Simulation summary

Calculations on tetragonal BaMn2Sb2 (I4/mmm) with DFT (PBEsol) yield a theoretical E_LUMO − E_HOMO of 0.016 eV.
Calculations on InGa2AsSb2 (Cm) with PBE+D3 yield a theoretical E_LUMO − E_HOMO of 0.000 eV.
With DFT (PBEsol), we obtain for tetragonal Ag2InGaTe4 (I-4) a theoretical E_LUMO − E_HOMO of 0.199 eV.
Calculations on cubic hafnium ditelluride (HfTe2) (Fd-3m) with HSE03 yield a theoretical E_LUMO − E_HOMO of 0.000 eV.
With HSE06 hybrid DFT, we obtain for trigonal SnSi2CGe2 (P3m1) a theoretical E_LUMO − E_HOMO of 0.079 eV.
Calculations on MgCd2PAs (P3m1) with DFT (PBEsol) yield a theoretical E_LUMO − E_HOMO of 0.174 eV.
Calculations on Vac_Ge^0 (site 2 of 3) in trigonal SnGe3Si8 (P3m1) (36-site supercell) with DFT (PBE) yield a theoretical E_LUMO − E_HOMO of 0.000 eV.
Calculations on Te_i^0 in trigonal W4Se7Te (P3m1) (36-site supercell) with GFN1-xTB (tight binding) yield a theoretical E_LUMO − E_HOMO of 0.000 eV.
With DFT (PBE), we obtain for As_Se (site 2 of 2) in monoclinic Pb3Se2Te (C2/m) (x_As = 25%) a theoretical E_LUMO − E_HOMO of 0.000 eV.
With optB88-vdW, we obtain for As_Ge in 2H-SiGe (substitution level 1/18) a theoretical E_LUMO − E_HOMO of 0.000 eV.
With r2SCAN meta-GGA, we obtain for In_Sb^0 (next to 4 In) in monoclinic In3Ga2As3Sb2 (Cm) (30-site supercell) a theoretical E_LUMO − E_HOMO of 0.000 eV.
With DFT (PBE), we obtain for S_Te^0 (site 1 of 2) in monoclinic Sn4SSeTe2 (P2/m) ((001) biaxial strain ε = -1.5% (indexed on the ordered crystal's axes), 32 atoms per cell) a theoretical E_LUMO − E_HOMO of 0.000 eV.
Calculations on Vac_Mo^0 (next to 6 S) in trigonal Mo2S3Se (P3m1) (24-site supercell) with revTPSS yield a theoretical E_LUMO − E_HOMO of 0.000 eV.
Calculations on Sb_Mo (site 2 of 2) in monoclinic WMoS2Se2 (Pm) (substitution level 1/4) with DFT-LDA (remark: doubtful: the moment doesn't fit the electron count, so bands are partly filled on this k-mesh) yield a theoretical E_LUMO − E_HOMO of 0.000 eV.
With PBEsol0, we obtain for Li_Mg (site 3 of 5) in monoclinic Mg7ZnO8 (P2/m) (x_Li = 7.14%) (remark: doubtful: the step to a band edge, which was taken from another method's bands, may not hold here) a theoretical E_LUMO − E_HOMO of 0.000 eV.
With DFT-LDA, we obtain for InAl2As2Sb (P3m1) a theoretical E_LUMO − E_HOMO of 0.000 eV.
With WC, we obtain for a neutral In vacancy (next to 1 As and 3 P) in In3PAs2 (P3m1) (24-atom cell) a theoretical E_LUMO − E_HOMO of 0.000 eV.
With PW91, we obtain for P_O in tetragonal CaAg2GeO4 (I-42m) (substitution level 1/16) a theoretical E_LUMO − E_HOMO of 0.000 eV.
With GFN1-xTB (tight binding), we obtain for trigonal Ge3Si (P3m1) a theoretical E_LUMO − E_HOMO of 0.160 eV.
Calculations on Sn_Sb in rhombohedral In2Al2As3Sb (R3m) (substitution level 1/4) with DFT (PBEsol) (remark: doubtful: the moment doesn't fit the electron count, so bands are partly filled on this k-mesh) yield a theoretical E_LUMO − E_HOMO of 0.000 eV.
Calculations on orthorhombic LaAsTe (Pnma) with vdW-DF-cx yield a theoretical E_LUMO − E_HOMO of 0.145 eV.
Calculations on In_Mo (site 3 of 3) in monoclinic WMo3S4Te4 (Pm) (substitution level 1/6) with rev-vdW-DF2 yield a theoretical E_LUMO − E_HOMO of 0.000 eV.
Calculations on P substituting for Se (site 6 of 7) in Sn5S3Se7 (P3m1) (4.76% P) with rev-vdW-DF2 yield a theoretical E_LUMO − E_HOMO of 0.000 eV.
With DFT (PBEsol), we obtain for Sn_P (next to 1 Al and 3 Ga) in trigonal Ga2AlP2As (P3m1) (x_Sn = 25%) a theoretical E_LUMO − E_HOMO of 0.000 eV.